First-principles data

FeCo2S4 (I41/amd), Cr substituting for Fe, 1 in 4 by r²SCAN => lattice constant a 6.577 Å, lattice constant c 9.301 Å, mean distance from the doped site to its 4 nearest neighbours 2.155 Å, change in volume per atom 1.022 %
kesterite copper zinc germanium sulfide, Sc_Cu (site 1 of 2), 1 in 8 by r²SCAN => lattice constant a 5.373 Å, lattice constant c 10.70 Å, mean distance from the doped site to its 4 nearest neighbours 2.450 Å, change in volume per atom 4.159 %
cubic antiperovskite Ca₃GeO (Pm3̄m), Se_O, 1 in 8 by r²SCAN => lattice constant a 4.805 Å, mean distance from the doped site to its 6 nearest neighbours 2.603 Å, change in volume per atom 5.813 %
orthorhombic antimony selenide (Pnma), Cl_Se (3-fold site), 1 in 24 by r2SCAN+D3(BJ) => lattice constant a 11.92 Å, lattice constant b 4.038 Å, lattice constant c 11.53 Å, mean distance from the doped site to its 3 nearest neighbours 2.907 Å, change in volume per atom 0.509 %
Ti2As (P31m), Ta substituting for Ti (11-fold site), 1 in 18 by r²SCAN => lattice constant a 6.833 Å, lattice constant c 3.562 Å, mean distance from the doped site to its 11 nearest neighbours 2.878 Å, change in volume per atom 0.122 %
Ba₂SrCaSe₄ (P2/m) by HSE => lattice constant a 7.801 Å, lattice constant b 4.505 Å, lattice constant c 7.819 Å
MoNi₂Si₃ (R3m) by r²SCAN => lattice constant a 3.744 Å, lattice constant c 20.20 Å
SnSb2Te4 (C2/m) by r2SCAN+rVV10 => lattice constant a 7.523 Å, lattice constant b 4.344 Å, lattice constant c 14.26 Å, density 6.318 g/cm³, mean distance to the nearest neighbour 3.064 Å, mean distance from Te to its 3 nearest neighbours 3.074 Å; vs observed: SnSb2Te4 (trigonal, R-3m): density = 6.493 g/cm³ (calculated from lattice parameters)
scheelite-type CaMoO4 (I41/a), Al substituting for Mo, 25% Al by HSE => lattice constant a 5.226 Å, lattice constant c 11.52 Å, mean distance from the doped site to its 4 nearest neighbours 1.768 Å, change in volume per atom 0.011 %
LaAgOSe (P4/nmm), Cd substituting for Ag, 1 in 8 by r²SCAN => lattice constant a 4.137 Å, lattice constant c 9.519 Å, mean distance from the doped site to its 8 nearest neighbours 2.899 Å, change in volume per atom 1.483 %
NiAs-type titanium monoselenide, Al_Ti, 1 in 18 by r²SCAN (remark: doubtful: the cells may differ in a second way, such as a distortion that only some of them made, so their differences needn't come from the stated change) => lattice constant a 3.491 Å, lattice constant c 6.614 Å, mean distance from the doped site to its 6 nearest neighbours 2.565 Å, change in volume per atom 1.737 %
silver aluminum telluride (AgAlTe₂) (Pmn2₁) by r²SCAN => lattice constant a 4.426 Å, lattice constant b 8.910 Å, lattice constant c 6.287 Å, density 5.224 g/cm³, mean distance to the nearest neighbour 2.614 Å, mean distance from Al to its 4 nearest neighbours 2.668 Å
1T-zirconium ditelluride (P3̄m1), Ir_Zr, 1 in 9 by r2SCAN+rVV10 => lattice constant a 3.941 Å, lattice constant c 6.748 Å, mean distance from the doped site to its 6 nearest neighbours 2.743 Å, change in volume per atom -1.761 %
YZn₂Ge₂ (Cmcm) by GGA-PBEsol => lattice constant a 3.983 Å, lattice constant b 22.38 Å, lattice constant c 3.973 Å, density 6.845 g/cm³, mean distance to the nearest neighbour 2.715 Å, shortest distance between two atoms 2.617 Å
Co₆Pd (R3̄m), Ir_Co (site 1 of 3), 4.17% Ir by GGA-PBEsol => lattice constant a 2.528 Å, lattice constant c 42.90 Å, mean distance from the doped site to its 12 nearest neighbours 2.520 Å, change in volume per atom 1.416 %
Pb13SbSn2S16 (P1) by GGA-PBEsol => lattice constant a 8.287 Å, lattice constant b 8.307 Å, lattice constant c 11.78 Å